DFT results

HSE06 (relaxed in HSE06) predicts that F_O in a-InGaZnO4 (at an O site originally bonded to Ga at 1.83 Å, In at 2.11 Å, In at 2.18 Å, In at 2.27 Å) (remark: a learned potential made the glass; not checked against measurements; one site in one model) has a reaction energy of filling the O vacancy (negative if favourable) (from ½F2, charge 0 when empty and +1 when filled, Fermi level at the conduction band minimum) of -4.31 eV and a reaction energy of filling the O vacancy (negative if favourable) (from ½F2, charge +2 when empty and +1 when filled, Fermi level at the conduction band minimum) of -4.98 eV.